{"compound": "non-crystalline In–Ga–Zn oxide with [In]:[Ga]:[Zn] = 4:1:1", "system": "In atom (bonded to 6 O; 3.04 Å from the defect) at interstitial H (charge +1; as a hydroxyl; nearest metals In at 2.7 Å, In at 2.7 Å, In at 2.8 Å, In at 3.0 Å and In at 3.1 Å)", "method": "r2SCAN meta-GGA", "remark": "not checked against measurements; a learned potential made the glass; the structure isn't a minimum in HSE06; includes a lasting rearrangement of the glass; without the cell's charged background, about 0.2 eV higher per unit of positive charge; with the core hole its sign may differ", "ΔEB(In 1s, initial state) with respect to the pristine-film In average [eV]": -0.10, "initial-state ΔBE(In 1s) vs. the same atom without the defect [eV]": 0.24}